formula	symmetry	system	method	remark	result
α-cristobalite SiO2(101) with 4.9 single silanols per nm²	-	reaction O-SiMe2Cl* + O3 → O-SiMeCl(OOOMe)* (oxidant's insertion; following O-H* + SiMe2Cl2 → O-SiMe2Cl* + HCl; the grafted Si is bonded to one O of the surface), 1.63 nm² cell	transition-state theory on RPBE//r2SCAN+rVV10	not checked against measurements; one determinant describes ozone poorly	log10 of the rate in s⁻¹ per unoccupied site for gas-phase reactant at 1 Torr crossing the barrier at 100 °C -18.8; log10 of the rate in s⁻¹ per unoccupied site for gas-phase reactant at 1 Torr crossing the barrier at 200 °C -14.6; log10 of the rate in s⁻¹ per unoccupied site for gas-phase reactant at 1 Torr crossing the barrier at 300 °C -11.8; log10 of the rate in s⁻¹ per unoccupied site for gas-phase reactant at 1 Torr crossing the barrier at 400 °C -9.8
Sn substituting for one Si atom in the top layer of the Ni/Si-terminated NiSi(010) surface	-	axes chosen so that b < a < c	rev-vdW-DF2	this method missed its lab check on pure metals	substitutional energy of Sn at the Si site (reference states: crystalline α-Sn and Si) -0.49 eV; segregation energy relative to the equivalent site 5.0 Å below the surface (negative if this site is favored) -1.80 eV
HCOOH* dissociation to COOH* and H* on the Mo(321) surface at a Cp precoverage of 2.4 nm⁻²	-	supercell area of 1.67 nm²	optB88-vdW//rev-vdW-DF2	the same calculation in rev-vdW-DF2 missed its lab check on clean surfaces' barriers; the layer has a lower arrangement that the search missed; the barrier may be far too high, as the path may not begin at the reactant's lowest pose	E$_{a}$ from the adsorbed reactant 0.79 eV; E$_{a}$ of the reverse step, with the products adsorbed apart as the reference 1.00 eV
A-La$_{2}$O$_{3}$	-	yttrium–hydrogen defect pair ($\mathrm{Y_{La}}$–$\mathrm{H_{i}}$), charge +1, C1 symmetry, local vibrational mode: the 2nd highest of 3, a bend or wag of H across its bond to O	r²SCAN	-	fractional contribution of the defect's hydrogen atom to the kinetic energy of the mode 0.99; vibration angle of the defect's H atom with respect to the c-axis 83 degrees
phosphosilicate glass with one P to eight Si (modelled as Si32P4O74)	-	reaction P=O + H2 → P(H)-OH of one molecule with one P=O bond, at one 1.46 Å bond picked for a low transition state, with the attacked P bonded to 4 O, and the double bond's O to 1 P	transition-state theory on r2SCAN+rVV10	not checked against measurements; the glass is a bond-switching model; other bonds change too; the highest of 2 saddles; rough, as the saddle's unstable mode wasn't resolved; no tunnelling or back reaction	log10(A/s⁻¹) at 25 °C (ZPE term included in A) 9.0; common logarithm of the rate constant in s⁻¹ at T = 400 °C, given a molecule neighboring the bond -2.4; log10 per-bond rate (s⁻¹, equilibrated with 1 bar of gas, 400 °C) -7.5; log10(A/s⁻¹) at 400 °C (ZPE term included in A) 10.1; common logarithm of the rate constant in s⁻¹ at T = 900 °C, given a molecule neighboring the bond 3.1; log10 per-bond rate (s⁻¹, equilibrated with 1 bar of gas, 900 °C) -1.8
amorphous In-Zn oxide (In:Zn = 1:2)	-	Zn atom (bonded to 4 O; to 3 O without the defect; 3.69 Å from the defect) at an O vacancy holding one H (charge +1; as H on metal; the missing O was bonded to 2 In and 1 Zn; nearest metals Zn at 1.8 Å, In at 2.0 Å, In at 2.3 Å, In at 3.2 Å and Zn at 3.5 Å)	LAK on r2SCAN geometries	such values missed their lab check; a learned potential made the glass	C_Q(⁶⁷Zn) 44.6 MHz
bare monoclinic HfO2(001)	-	C atom (in C4F4; bonded to 2 F and C, and to O of the surface) of reacted hexafluorobutadiene (split into C4F4 (on Hf and O) and 2 × F (on Hf)), coverage 0.95 per nm²	HSE06 ΔSCF on r2SCAN+rVV10 geometries	not checked against measurements; the surface is metastable, as it has a lower form; other products may be lower; less sure, as electrons probably drifted into a level that the hole pulls down	C 1s core-level shift (CLS) from the line of C with bonds to 2 F and to C in gas-phase C$_{4}$F$_{6}$ 0.65 eV
Si0.5Ge0.5(100)-(2×1), with one Cl on each dimer atom	-	surface Ge atom (bonded to 2 Cl, Si and Ge; 2.1 Å below the adsorbate-free surface's top heavy atom) beside intact adsorbed O2, coverage 0.82 per nm²	r2SCAN on r2SCAN+rVV10 geometries	one random arrangement of the alloy; at best metastable, as a reacted form is lower; a bond of the surface opens; less sure, as electrons probably drifted into a level that the hole pulls down	final-state partial charge on Ge from Bader analysis, including the charge of the core hole 0.34 e
a-Si$_{3}$N$_{4}$ with 4.3 NH$_{2}$/nm² and 4.3 NH/nm²	-	etch step (*N)SiF3 + H2O(g) → *NH + SiF3(OH)(g) (H2O breaking the last Si-N back bond; once the site has reacted with 2 HF), Si center with bond distances of 1.58, 1.58 and 1.58 Å to F and 1.67 Å to N before reaction, 1.67 Å bond cleaved, 1.16 nm² simulation cell	HSE06-D3(BJ)//r2SCAN+rVV10	not checked against measurements; one patch of a glass that a learned potential made; one site of one small amorphous model; the surface is metastable, as it has a lower form	reactant adsorption energy (negative if bound) -0.40 eV
Mo/o-ZrO$_{2}$/Mo stack in short circuit ((001)-oriented Pca2_1 film, (110)-oriented metal)	-	8 cation planes thick, bcc Mo strained to fit the film, abrupt single-domain model, polarization counted from cubic fluorite, with 1/2 N added for each outermost cation at its top interface	LDA on r2SCAN+rVV10 geometries	not checked against measurements; such voltages were far off in lab checks, mostly with the wrong sign	built-in voltage V$_{bi}$ (top minus bottom electron barrier, D = 0) -0.21 V
bare aluminum (111) substrate	-	band of the Al-Cl stretch of Cl bonded to Al and Mo (mixed with the motion of the slab's own bonds; the lower in wavenumber of 2 such; 2 modes per cell) at the reacting site after the step MoCl4* → MoCl3* + Cl* (earlier: MoCl5 dissociates at its bond to Cl), 1.1 nm² surface cell	rev-vdW-DF2	not checked against measurements; the product may have lower forms	IR intensity per cell from the dynamic dipole normal to the surface 3.2 km/mol
MoSi$_{2}$	No. 139	$\mathrm{B_{i}}$ migration, highest-energy transition state of 3D migration, B with 4 Si and 2 Mo neighbors, host Si off-site	r²SCAN	rough, from a coarse k-mesh	relaxation volume 10.8 Å3
Ge_Si near the a-SiO$_{2}$/a-InGaZnO$_{4}$ interface	-	0.9 Å into the amorphous SiO2 from interface 2, at a site bonded to 4 O, Fermi level at the VBM of amorphous InGaZnO4, against Ge and Si	HISS	one site in one model; not checked against measurements	formation energy for a defect charge of 0 3.63 eV
Mo(hfac)3(s)	-	6 formula units per primitive cell of the P$\bar{3}$ molecular crystal	rev-vdW-DF2	this method missed its lab check on differences between like compounds; this functional's sublimation energies depend on the pseudopotentials	static sublimation energy without vibrational contributions 125.3 kJ/mol; Δ$_{sub}$H at 298 K (approximated by static Δ$_{sub}$E − 2RT) 120.3 kJ/mol; intermolecular cohesive energy (molecules fixed in their crystal conformation) 130.4 kJ/mol; energy change on relaxing an isolated molecule from its crystal geometry -5.2 kJ/mol
amorphous oxide with a metal composition of In:Ga:Zn = 3:2:1	-	O atom (bonded to 3 In; to 4 In without the defect; 3.53 Å from the defect) at interstitial H (charge -1; as a hydroxyl; nearest metals In at 2.6 Å, Ga at 2.6 Å, In at 2.6 Å, In at 2.6 Å and Ga at 2.9 Å)	r²SCAN	such values missed their lab check; a learned potential made the glass; it may ionize in a larger cell; metals trap two of the electrons, and in HSE06 such forms are almost never as stable as charge +1	¹⁷O quadrupole coupling constant (C_Q) 2.22 MHz; asymmetry parameter η of the electric field gradient tensor 0.47
OH/H$_{2}$O-terminated AlN(0001) (3:1, one adsorbate on each top Al atom)	-	N atom (bonded to 2 C and Hf) of intact adsorbed Hf(NMe2)4, adsorbed at a surface density of 1.00 × 10¹⁴ per cm²	r2SCAN ΔSCF on r2SCAN+rVV10 geometries	its lab check passed, but had no case like this; the slab has an unscreened polarization field; the surface is metastable, as it has a lower form; at best metastable, as a reacted form is lower	final-state component of the N 1s CLS (referenced to the substrate line) 0.58 eV
nickel at the coincidence-lattice interface between Mo(110) and bcc Ta(110)	-	1 solute per 0.63 nm², 9:8 surface unit cell match, twist angle 19.5°, Ta strain 1.1% and 1.1%	r²SCAN	not checked against measurements; an idealized interface, with no sites tried inside the Ta; an atom of the conductor has entered the other material	E$_{seg}$^FS, solute from a bulk substitutional site in Mo to the Mo fracture surface (negative = binding) -1.66 eV
ligand exchange between Sn(CH$_{3}$)$_{4}$ and SiH$_{3}$N(CH$_{3}$)$_{2}$ to give Sn(N(CH$_{3}$)$_{2}$)(CH$_{3}$)$_{3}$ and SiH$_{3}$CH$_{3}$ in the gas phase	-	-	r2SCAN-D4//ωB97X-D3(BJ)	not checked against measurements	ΔH$_{rxn}$ at 298 K 27.4 kJ/mol
Ru$_{2}$Al$_{3}$	No. 139	-	r²SCAN	-	lattice parameter c 14.287 Å
amorphous oxide with a metal composition of In:Ga:Zn = 1:3:6	-	O atom (bonded to 1 In, 1 Ga and 1 Zn; 2.94 Å from the defect) at interstitial H (charge -1; as H on metal; nearest metals Zn at 1.7 Å, Zn at 1.7 Å, Zn at 3.1 Å, Zn at 3.1 Å and Zn at 3.3 Å)	r²SCAN	such values missed their lab check; a learned potential made the glass; usually not the lowest form at this charge	¹⁷O quadrupole coupling constant (C_Q) 3.57 MHz; asymmetry parameter η of the electric field gradient tensor 0.35
CdTe	F-43m	Al on Cd's site at the Te core of the 30° Shockley partial, Burgers vector 1/6⟨112⟩, line along ⟨110⟩, glide plane (111), lowest core structure found, one defect per 18.5 Å of line	HSE06 on r2SCAN geometries	the same calculation in r2SCAN missed its lab check in Si; includes the potential of a charged line, which depends on the cell	defect–dislocation binding energy at E$_{F}$ = E$_{V}$ + 0.82 eV, positive for attraction 0.54 eV; defect–dislocation binding energy at E$_{F}$ = E$_{V}$ + 1.46 eV, positive for attraction 0.54 eV
4H-SiC (P63mc) with Cd on 1.56% of the C sites (7.6×10²⁰ cm⁻³)	-	periodic array of neutral dopants, site beside 4 Si (hexagonal), at the undoped r2SCAN lattice, site symmetry 3m, no spin-orbit coupling	HSE06 on r2SCAN geometries	not checked against measurements	calculated mean energy of the second-lowest minority-spin Cd p level in the gap (above the valence band edge) 3.11 eV; calculated bottom of the second-lowest minority-spin Cd p level in the gap (above the valence band edge) 3.07 eV; calculated top of the second-lowest minority-spin Cd p level in the gap (above the valence band edge) 3.18 eV; filling of the second-lowest minority-spin Cd p level in the gap 0.0 %; share on Cd of the second-lowest minority-spin Cd p level in the gap 27 %
an O vacancy with added 2 H near the interface of amorphous HfO2 on amorphous SiO2	-	2.0 Å into the amorphous HfO2 from interface 1	HSE06	one site in one model; this method missed its lab check	E(+2/0) − E$_{V}$, with E$_{V}$ of amorphous HfO$_{2}$ 3.67 eV
Ti-O bond breaking by HF(aq) in TiO$_{2}$ modeled as a Ti(OH)$_{2}$F-OTi(OH)$_{3}$ cluster	-	pathway with the entering group first bound to the metal, at 1 M etchant with 3 more explicit waters	ωB97M-V/SMD//B3LYP-D4	this method missed its lab check; the change with temperature is unreliable; the metal has fewer neighbors than in many solids, so may react far more easily than its film; the metal may hold too few waters; ωB97M-V's barriers on metals are below measured ones; forms with a further bridge, which can be much lower, were left out	log10 of the Eyring rate constant per bond (s⁻¹) at 80 °C and 1 M etchant 5.5